Simulation summary

We ran r2SCAN on a Ge dangling bond (backed by two Ge and one O) near the interface of GeO2 on Ge(001) (0.9 Å into the Ge from interface 1, total charge -1, reaction: Ge-H + H in a bond of the channel → bare Ge + H2) (remark: one path at one site in one model; the bonds that change differ from those named; not checked against measurements) and found that its energy of the initial state relative to the neutral dangling bond alone, H2 in the gas and an electron at the conduction edge of Ge is 0.48 eV, its energy of the transition state relative to the neutral dangling bond alone, H2 in the gas and an electron at the conduction edge of Ge is 1.22 eV and its energy of the final state relative to the neutral dangling bond alone, H2 in the gas and an electron at the conduction edge of Ge is 0.14 eV.